Task: estimate the PBE+U result for CoZnO$_{2}$ [R$\bar{3}$m] (initial space group R$\bar{3}$m) (remark: not the ground state).
Answer: net magnetization 0.75 μB/atom

Q: What does PET-MAD-S 1.6 (machine-learned potential) give for RbCaInP$_{2}$ [P$\bar{4}$m2]?
A: The volume per atom is 34.4 Å^3/atom.